First-principles data

With r²SCAN, we obtain for Ca3LaPt2Si2 [Pm, #6] a density of states within about 0.4 eV of the Fermi level of 0.553 states/eV per atom, a shear modulus (Hill average) of 22.23 GPa, a Young's modulus (Hill average) of 59.29 GPa, a highest zone-centre vibration of the computed cell of 329.2 cm⁻¹, an energy of mixing from Ca2PtSi and La2PtSi in the P21/m structure of 5.494 meV/atom and a Poisson's ratio (Hill average) of 0.333. Calculations on Hg on the Cu site (site 1 of 2) in enargite-type Cu3SbS4 (1 out of 12) with HSE yield a density of states within about 0.4 eV of the Fermi level of 0.285 states/eV per atom.